Simulation summary

Calculations on a surface Zn atom (bonded to 3 O, and to O of the adsorbate; 1.6 Å below the adsorbate-free surface's top heavy atom) beside reacted acetic acid (split into C2H3O2 (on In and Zn) and H (on O)) on bare a-InGaZnO<sub>4</sub> (surface coverage 0.86 nm⁻²) with PBEsol ΔSCF on r2SCAN+rVV10 geometries (remark: its lab check passed, but had no case like this; one small patch, and a learned potential made the glass; other products may be lower) yield a core-level Zn 2p3/2 binding-energy shift (relative to the substrate's own line) of 0.52 eV. Calculations on a surface Zn atom (bonded to 3 O, and to Cl of the adsorbate; 1.4 Å below the adsorbate-free surface's top heavy atom) beside intact adsorbed MoO2Cl2 on hydroxylated (0001) surface of wurtzite ZnO with 5.6 bridging OH groups per nm² (surface coverage 0.92 nm⁻²) with r2SCAN ΔSCF on r2SCAN+rVV10 geometries (remark: its lab check passed, but had no case like this; the slab has an unscreened polarization field; partly dissociated, with a bond stretched by over 18%; the slab's own field lowers the top's lines by roughly 0.2 eV against the substrate's; a bond of the surface opens) yield a core-level Zn 2p3/2 binding-energy shift (relative to the substrate's own line) of 0.71 eV and an initial-state part of the Zn 2p3/2 shift (relative to the substrate's own line) of 0.71 eV. With r2SCAN ΔSCF on r2SCAN+rVV10 geometries, we obtain for a Zn atom (bonded to 3 Ru of the surface) of the adsorbed product of the step ZnEt* → Zn* + Et* (earlier: ZnEt2 dissociates at its bond to Et) on bare Ru(0001) (coverage 0.99 per nm²) (remark: not checked against measurements; the product may have lower forms) a core-level Zn 2p3/2 binding-energy shift (relative to Zn bonded to 2 C in gaseous ZnEt2, after adding the adsorbate-free surface's work function) of -2.18 eV, an initial-state part of the Zn 2p3/2 shift (relative to Zn bonded to 2 C in gaseous ZnEt2, after adding the adsorbate-free surface's work function) of 1.00 eV and a final-state (screening) part of the Zn 2p3/2 shift (relative to Zn bonded to 2 C in gaseous ZnEt2, after adding the adsorbate-free surface's work function) of -3.18 eV.